| compound | symmetry | method | computed energy gap [eV] |
|---|---|---|---|
| C6H6N6O3 | P21/m | HSE06 hybrid DFT | 3.27 |